First-principles data

A surface Ru atom (bonded to 6 Al and 4 Ru, and to O of the adsorbate; level with the adsorbate-free surface's top heavy atom; one of 4 alike) beside reacted O3 (split into 3 × O (on Al and Ru)) on bare RuAl(110) (coverage 1.00 per nm²) was studied in RPBE ΔSCF on r2SCAN+rVV10 geometries (remark: its lab check passed, but had no case like this; its calibration, in a metal, may not carry over; other products may be lower), where its core-level Ru 3d5/2 binding energy (from the Fermi level, calibrated to one measured line) equals 279.02 eV.
Within r2SCAN ΔSCF on r2SCAN+rVV10 geometries, a surface Ru atom (bonded to 9 Ru, and to S of the adsorbate; 0.9 Å below the adsorbate-free surface's top heavy atom) beside reacted SF4 (split into F3S (on Ru) and F (on Ru)) on Ru(0001) surface with a 1/4 ML p(2×2) oxygen adlayer in hcp hollow sites (θ = 0.99 nm⁻²) (remark: its lab check passed, but had no case like this; other products may be lower) is found to have a core-level Ru 3d5/2 binding energy (from the Fermi level, calibrated to one measured line) of 279.95 eV, a core-level Ru 3d5/2 binding-energy shift (relative to the substrate's own line) of -0.05 eV, an initial-state part of the Ru 3d5/2 shift (relative to the substrate's own line) of -0.28 eV and a final-state (screening) part of the Ru 3d5/2 shift (relative to the substrate's own line) of 0.23 eV.
A Ru atom (bonded to 7 C) of gaseous tricarbonyl(1,3-cyclohexadiene)ruthenium (Ru(chd)(CO)3) (isolated molecular species) was studied in RPBE ΔSCF on r2SCAN+rVV10 geometries (remark: its lab check passed, but lacked some of these elements; its calibration, in a metal, may not carry over; less sure for a transition metal in a compound), where its core-level Ru 3d5/2 binding energy (from the vacuum level, calibrated to one measured line) equals 287.22 eV.
Within HSE06 ΔSCF on r2SCAN+rVV10 geometries, a Ru atom (in C12H15Ru; bonded to H and 7 C, and to Si of the surface) of reacted (benzene)(1,3-cyclohexadiene)ruthenium (turned into C12H15Ru (with H from the slab, on Si)) on H-terminated Si$_{0.5}$Ge$_{0.5}$(100)-(2×1) (one H per dimer atom) (θ = 0.82 nm⁻²) (remark: its lab check passed, but had no case like this; one random arrangement of the alloy; its calibration, in a metal, may not carry over; other products may be lower; less sure for a transition metal in a compound) is found to have a core-level Ru 3d5/2 binding energy (from the vacuum level of the adsorbate-free surface, calibrated to one measured line) of 284.59 eV.
Within PBEsol ΔSCF on r2SCAN+rVV10 geometries, a Ru atom (bonded to 6 C, and to N of the surface) of intact adsorbed (benzene)(1,3-cyclohexadiene)ruthenium on clean TiN(100) slab (θ = 0.86 nm⁻²) (remark: its lab check passed, but had no case like this; partly dissociated, with a bond stretched by over 18%; its calibration, in a metal, may not carry over; less sure for a transition metal in a compound) is found to have a core-level Ru 3d5/2 binding energy (from the Fermi level, calibrated to one measured line) of 279.94 eV.